We ran DFT-r2SCAN on trigonal VTaSiC$_3$ (P3m1) and found that its cell volume per atom is 12.0 A^3/atom.
When CoAl5 (P-62m) is calculated with DFT-PBEsol, the cell volume per atom is 14.3 A^3/atom.
When Ti2Co4GaAl (P4/mmm) (P4/mmm order with 67% unlike pairs) is calculated with DFT-r2SCAN, the cell volume per atom is 12.3 A^3/atom.
When rhombohedral arsenic trichloride (R$\bar{3}$) (under 6 GPa) is calculated with DFT (LDA) (remark: doubtful: it relaxed to a cell whose proportions differ from the given one's by over 8%), the cell volume per atom is 19.8 A^3/atom.